DFT results

According to r2SCAN+rVV10, without spin-orbit coupling, averaged at 300 K, over all directions, Hf4GeSe9 [R-3m] has an average hole effective mass of 1.15 m_e. At the optB88-vdW level, Ta3Nb3Te8 [P-6] shows a V/N of 26 Å3/atom. According to DFT (r2SCAN), Zr5AlSi2N [C2/c] has a heat of formation of -1.0 eV atom⁻¹. According to hybrid DFT (HSE06), TlYSe4 [I4/mcm] has a calculated smallest direct band-gap energy Eg,dir of 2.23 eV. At the HSEsol level, LaMg3Sb3 [Pnma] shows a V/N of 28 Å3/atom. When AgVO3 (orthorhombic) is measured, the density is 5200 kg/m³, or 5.2 g/cm³. At the r2SCAN+U level, AgVO3 [Pm] shows a ρ_calc of 5.56 g/cm^3 and an energy relative to competing phases of 70 meV per atom. As measured, LiLuF4 (I41/a) has a bulk modulus of 85 GPa (scheelite, 298 K, Birch-Murnaghan fit, synchrotron powder XRD). According to DFT (r2SCAN), LiLuF4 [I4_1/a] has an incompressibility of 93 GPa. At the Meep, on r2SCAN with the gap of HSE06 level, Li14Mg4Cd2ZnSi7Te28 [I-4] (gap: HSE06, wavelength: 248, period: 100, width: 30, height: 180) shows a wire grid polarizer contrast ratio at 248 nm of 59.6 dB and a transmittance of the wire-grid polariser at a wavelength of 248 nm of 34 %. According to strained cells' levels (r2SCAN, without spin-orbit coupling), GeSiTe3 [R-3] (temperature: 600, bands: hse06, carriers: electrons, doping: 19) has a conduction-band deformation potential of 0.7 eV. According to DFT (r2SCAN), KInSb3P [Pnma] (temperature: 300) has a largest principal value of the r2SCAN BTE lattice thermal conductivity tensor at 300 K of 3.18 W m⁻¹ K⁻¹, a directionally averaged lattice thermal conductivity κl at 300 K for a monoisotopic composition (Peierls–Boltzmann equation, r2SCAN) of 1.57 W m⁻¹ K⁻¹, a Γ_4ph/Γ_total of heat-carrying phonons at 300 K (r2SCAN, BTE) of 12.4 %, a phonon mean free path at 50% cumulative lattice thermal conductivity at 300 K (BTE, r2SCAN) of 14.3 nm, a lattice thermal conductivity along the a axis at 300 K from the Boltzmann transport equation with r2SCAN of 0.70 W m⁻¹ K⁻¹ and a κph(300 K) parallel to b from the Peierls–Boltzmann equation at the r²SCAN level of 3.18 W m⁻¹ K⁻¹. According to DFT (r2SCAN), PbV2O7 [Pa-3] has an incompressibility of 51 GPa. According to r2SCAN, from the Fermi surface, SrCu2Ga8 [I4/mmm] has a mean plasma energy ħω_p of 5.70 eV. According to DFT (r2SCAN), CuCr2Te4 [Fd-3m] has a heat of formation of -0.4 eV atom⁻¹. According to DFT (r2SCAN), NaFe2As2 [I4/mmm] has a ρ_calc of 4.87 g/cm^3, an energy relative to competing phases of -15 meV per atom, a cohesive energy (E_coh) of 3.53 eV atom⁻¹ and a density of states at the Fermi level of 0.14 per eV per atom. According to r2SCAN+rVV10, Ag3TaS4 [I-42m] has a V/N of 23 Å3/atom. At the DFT (r2SCAN) level, CaTa2O6 [P-31m] shows a heat of formation of -3.2 eV atom⁻¹.